{"compound": "CH₂CC* → CHCC* + H* on the Al-terminated NiAl(100) surface", "method": "rev-vdW-DF2", "remark": "not checked against measurements", "ΔE_rxn (species adsorbed separately) [eV]": -0.06}
{"compound": "S substituting for O near the interface of amorphous HfO₂ on single-layer WS₂", "system": "3.0 Å into the amorphous HfO2 from interface 1, at a site bonded to 3 Hf", "method": "HISS", "remark": "one site in one model; one charge is only metastable; includes a wider rearrangement of the stack; not converged with the cell's size; the same calculation in HSE06 missed its lab check", "(+2/+1) charge transition level above the VBM of monolayer WS₂ [eV]": 2.34}
{"compound": "Mn substituted on the Co sublattice at the Si-terminated CoSi₂(111) ‖ Si-terminated 3C-SiC(111) coincidence interface", "system": "one solute atom per 1.10 nm², matched at 9:13 surface cells, rotated by 13.9°, SiC strained by 1.5% and 1.5%", "method": "DFT-r2SCAN", "remark": "not checked against measurements; an idealized interface, with no sites tried inside the SiC; includes a transfer of charge that parted faces wouldn't have", "E_seg^surf for solute left on SiC after separation (reference: substitutional site in bulk CoSi₂, negative if bound) [eV]": -0.01}
{"compound": "cyclo[CH(SiI₃)CHCHCHCH] on Si-terminated ZrSi₂(021) (c < a < b)", "method": "rev-vdW-DF2", "remark": "this method missed its lab check", "ΔE_ads (negative for stable adsorption) [eV]": -1.70, "formation energy referenced to gas-phase HI, SiH₄, CH₄ and H₂ [eV]": 2.11}